Computed values

At the GGA-PBEsol level, a (100)-oriented Ti2VO6 surface [Pnnm] (7.0 Å thick film) shows a work function of 5.06 eV.
According to vdW-DF2, a (100)-oriented MgAuZn2 surface [I4/mmm] (6.0 Å thick film) has a work function of 3.81 eV.
At the r2SCAN meta-GGA level, a (10-10)-oriented Rh5Co surface [P-3m1] (4.6 Å thick film) shows a work function of 4.81 eV.
According to r2SCAN meta-GGA, the (11-20) surface of Ti4CrAlC2 [P-6m2] (4.5 Å film) (remark: doubtful) has a work function of 3.56 eV.
At the optB88-vdW level, the (110) surface of Ta3W2Ru [P4/mmm] (9.0 Å film) shows a work function of 4.97 eV.
At the vdW-DF-cx level, an isolated sheet of HfSeTe [Cm] (2-layer slab) (remark: doubtful) shows a work function of 4.95 eV.
According to HSE06 hybrid DFT, a (0001)-oriented Sc4Co2Au surface [R-3m] (21.3 Å thick film) has a work function of 2.80 eV.
According to DFT-LDA, a (100)-oriented NbRhAu surface [I4mm] (8.4 Å thick film) has a work function of 4.29 eV.
According to r2SCAN meta-GGA, a (100)-oriented Sc4SiTe3 surface [I4/mmm] (8.5 Å thick film) has a work function of 3.37 eV.
According to GGA-PBEsol, the (100) surface of cherepanovite (rhodium monoarsenide) (14.1 Å thick film) has a work function of 4.95 eV.
At the r²SCAN+rVV10 level, a (10-10)-oriented Ti2Co3Si surface [P6_3/mmc] (4.1 Å thick film) shows a work function of 4.22 eV.
According to GGA-PBEsol, a (110)-oriented CaYPt2 surface [Fm-3m] (4.9 Å thick film) has a work function of 2.83 eV.
At the HSE06 hybrid DFT level, the (110) surface of AuInSb [F-43m] (7.1 Å film) shows a work function of 4.52 eV.
According to r2SCAN meta-GGA, a (001)-oriented MgRhIn2 surface [Cmcm] (12.6 Å thick film) has a work function of 3.97 eV.
According to vdW-DF3-opt2, a thin (100)-oriented layer of La2IrGe (thickness t ≈ 11 Å (ordered-cell indices), Sc substitution at the outermost La sites) has a work function of 3.64 eV.
According to r2SCAN meta-GGA, the (100) surface of LaPdSn2 [Cmcm] (9.0 Å film) has a work function of 3.68 eV.